Crystal	Space group	Case	Functional	Result
rhombohedral Ca4Y3ScTe8	R-3m	lanthanum on the yttrium site (LaY), site fraction 1/6	DFT-PBEsol	mean density of states in a window of roughly ±0.4 eV centred on E_F 0.474 states/eV per atom
NiAs-type IrSn	P63/mmc	Bi substituting for Ir, 5.56% Bi	DFT-r2SCAN	mean density of states in a window of roughly ±0.4 eV centred on E_F 0.422 states/eV per atom
orthorhombic TiCo2NiSi2	Pmn21	neutral vacant cobalt site (VCo) (4-fold site), 24-atom simulation cell	DFT (LDA)	mean density of states in a window of roughly ±0.4 eV centred on E_F 0.740 states/eV per atom
hexagonal HfTiGe	P-62m	-	rVV10	mean density of states in a window of roughly ±0.4 eV centred on E_F 0.634 states/eV per atom
monoclinic Y4Lu4C3N	C2/m	-	DFT-HSE06	mean density of states in a window of roughly ±0.4 eV centred on E_F 0.409 states/eV per atom; ΔE_mix vs. R-3m Y8C3N and R-3m Lu8C3N -0.143 meV per atom
trigonal Ti3TaNb2Ru6	P-3m1	-	DFT-HSE06	mean density of states in a window of roughly ±0.4 eV centred on E_F 0.753 states/eV per atom
monoclinic ordered GaAs0.375Sb0.625	Pm	-	DFT-r2SCAN	mean density of states in a window of roughly ±0.4 eV centred on E_F 0.034 states/eV per atom
trigonal Mg3Au	P31m	nickel on the gold site (NiAu), site fraction 1/18	optB88-vdW	mean density of states in a window of roughly ±0.4 eV centred on E_F 0.292 states/eV per atom
Pt5AlSn	P4/mmm	-	AM05	mean density of states in a window of roughly ±0.4 eV centred on E_F 0.523 states/eV per atom
hexagonal TaNi3	P63/mmc	neutral tantalum-on-nickel antisite defect (TaNi), 24-atom simulation cell	r2SCAN+rVV10	mean density of states in a window of roughly ±0.4 eV centred on E_F 0.577 states/eV per atom
rhombohedral ordered Sr0.375Ca0.625	R-3m	-	DFT-r2SCAN	mean density of states in a window of roughly ±0.4 eV centred on E_F 1.098 states/eV per atom
orthorhombic Ba2Au3Ge	Pmm2	neutral vacant barium site (VBa) (next to 8 Au and 4 Ge), 24-atom simulation cell	DFT-r2SCAN	mean density of states in a window of roughly ±0.4 eV centred on E_F 0.433 states/eV per atom